Calculated properties

At the LDA level, SSc2Se [R3m, No. 160] shows a formation energy of -1.97 eV per atom.
At the HSE06 level, Ti2GeO [R-3m] shows a formation energy of -1.36 eV per atom.